First-principles data

[PBEsol] VTiO₃ [Pm3̄m], under 4 GPa (remark: without LO-TO splitting): ω_max(Γ) = 686 1/cm